Calculated properties

formula & case & functional & remark & result \\
\hline
4-layer stack of H-MoTe2 in AbA CaC AbA BcB stacking & sites lettered from the bottom, anions in capitals & HSE06 on r2SCAN+rVV10 geometries & not checked against measurements & fraction of the CBM probability density in layer 1 from the bottom 16 %; fraction of the CBM probability density in layer 2 from the bottom 47 %; fraction of the CBM probability density in layer 3 from the bottom 30 %; fraction of the CBM probability density in layer 4 from the bottom 7 % \\
non-crystalline In–Ga–Zn oxide with [In]:[Ga]:[Zn] = 10:1:1 & In atom (neighbours O at 2.06, 2.08, 2.11, 2.11 and 2.25 Å; nearest metal In at 3.20 Å; 5.09 Å from the defect) at an O vacancy (charge +1; the missing O was bonded to 3 In and 1 Ga; nearest metals Ga at 1.9 Å, In at 2.3 Å, In at 2.5 Å, In at 2.8 Å and In at 3.5 Å) & HSE06 on r2SCAN geometries & not checked against measurements; a learned potential made the glass; this method's Ga and In couplings were 30 to 70% too small in two measured radicals; the isotropic part lacks core polarization; this form is never the stable one in HSE06 & isotropic part of the ¹¹⁵In hyperfine tensor 117 MHz; principal ¹¹⁵In hyperfine coupling constant of least magnitude 114 MHz; principal hyperfine parameter A$_{ii}$ of ¹¹⁵In (second largest in magnitude) 114 MHz; ¹¹⁵In hyperfine coupling tensor principal component (largest in magnitude) 124 MHz \\
gaseous Ti(CH3)I3 & - & ωB97X-D3(BJ) & - & μ$_{tot}$ 1.44 D \\
gas-phase ion-pair formation e⁻ + As(vinyl)3 → As(vinyl)2⁺ + C2H3⁻ + e⁻ & - & ωB97M-V//ωB97X-D3(BJ) & not checked against measurements & 0 K thermochemical threshold energy 9.50 eV \\
hydroxylated α-Al$_{2}$O$_{3}$(0001) surface with 15.3 bridging OH groups per nm² & band of the O-H stretch of hydrogen-bonded OH bonded to two Al (the highest in wavenumber of 4 such; one mode per cell) at the reacting site before the step O-H* + O-MoF5* → (O)2MoF4* + HF (earlier: MoF6 binds at O-H and loses F as HF), 1.4 nm² cell & GGA-PBEsol & such values missed their lab check in r2SCAN+rVV10 & harmonic vibrational wavenumber ν̃ 3689 cm⁻¹ \\
the gas-phase dissociation Zr(OtBu)2⁺ → Zr(OtBu)⁺ + OtBu & - & ωB97M-V//ωB97X-D3(BJ) & not checked against measurements & energy change on dissociation at 0 K 5.33 eV \\
InGaZnO$_{4}$ in the amorphous state & O atom (bonded to 1 In, 1 Ga and 2 Zn at 1.91 to 2.26 Å), defect-free, quenched sample 2 & r²SCAN & such values missed their lab check; a learned potential made the glass & C_Q (e²qQ/h) of ¹⁷O -2.41 MHz; asymmetry parameter η of the electric field gradient tensor 0.51 \\
CH$_{2}$CCH$_{2}$* → CH$_{2}$CCH* + H* on the N-terminated ε-TaN(10$\bar{1}$1) surface & - & rev-vdW-DF2 & - & C-H separation at the saddle point for the dissociating bond 1.64 Å; magnitude of the TS imaginary frequency with the slab atoms held fixed 866 cm⁻¹; total net Bader charge of the adsorbed species in the TS geometry -1.57 e; ZPVE correction to the forward barrier height -0.11 eV \\